Calculated properties

bare Ta(110) slab, Si atom (in ClSi; bonded to Cl, and to 4 Ta of the surface) of reacted SiHCl3 (split into ClSi (on Ta), H (on Ta) and 2 × Cl (on Ta)), areal coverage of 0.81 per square nanometer
functional: r2SCAN+rVV10
remark: other products may be lower
r(Si-Cl): 2.07 angstrom
length of the shortest bond from silicon to surface tantalum: 2.48 angstrom
d_max(Si–Ta_surf): 2.82 angstrom
height above the topmost non-hydrogen atom of the adsorbate-free surface: 1.8 angstrom